Calculated properties

PBEsol predicts that orthorhombic AlGa₂ZnIr₂Ti₃ (Amm2) has a bulk elastic modulus of 169 GPa.
r2SCAN predicts that trigonal KCsAsF₆ (P3m1) has a bulk elastic modulus of 13 GPa.
PET-OMAD-S (machine-learned potential) predicts that Mg4GeSe5 (I4/m) has a bulk elastic modulus of 62 GPa.
PBEsol predicts that trigonal BeCaSbH (P3m1) has a bulk elastic modulus of 56 GPa.
PBEsol predicts that cubic RuTaAs (F-43m) has a bulk elastic modulus of 209 GPa.
PET-OMat-S (machine-learned potential) predicts that monoclinic SnZnNa₂STe₃ (Cm) has a bulk elastic modulus of 25 GPa.
MACE-MPA-0 (machine-learned potential) predicts that tetragonal BiBa₂KO (P4/mmm) has a bulk elastic modulus of 38 GPa.
PBEsol predicts that monoclinic TaZr₃Si₄ (Pm) has a bulk elastic modulus of 166 GPa.
PBEsol gives Ba4Zn (I4/mmm) a bulk elastic modulus of 12 GPa.
PBEsol predicts that cubic Al₂CuPd (Fm-3m) has a bulk elastic modulus of 153 GPa.
PBEsol gives rhombohedral GaNi₂Ca (R-3m) a bulk elastic modulus of 75 GPa.
PBEsol predicts that TaMoAu2 (Pmmm) has a bulk elastic modulus of 229 GPa.
MACE-MPA-0 (machine-learned potential) gives rhombohedral CdMn₂Y (R3m) a bulk elastic modulus of 71 GPa.
PBEsol gives monoclinic ZrHfCoFeMn₂Si₄ (P2) a bulk elastic modulus of 189 GPa.
PBEsol predicts that monoclinic WYMgCaO₆ (Cm) has a bulk elastic modulus of 159 GPa.
PET-MAD-S 1.6 (machine-learned potential) predicts that orthorhombic ordered In₀.₆Ga₀.₄As (Imm2) has a bulk elastic modulus of 57 GPa.
SevenNet-l3i5+D3(BJ) (machine-learned potential) gives rhombohedral ordered Zn₀.₅Hg₀.₅SnO₃ (R3) a bulk elastic modulus of 162 GPa.
PBEsol predicts that Ti3VC2N2 (P4mm) has a bulk elastic modulus of 294 GPa.
PBEsol predicts that BaCaNb2B8 (Immm) has a bulk elastic modulus of 175 GPa.
PBEsol predicts that Y4S4TeSe (C2/m) has a bulk elastic modulus of 52 GPa.
LC-ωPBE gives RbK3Na2Sb2 (P3m1) a bulk elastic modulus of 17 GPa.
SevenNet-l3i5 (machine-learned potential) predicts that Ca3AlN (Pm-3m) has a bulk elastic modulus of 56 GPa.
SOGGA predicts that tetragonal InTi₂ScC (P4/mmm) has a bulk elastic modulus of 140 GPa.
LDA gives cubic VAlSr₂O₆ (Fm-3m) a bulk elastic modulus of 198 GPa.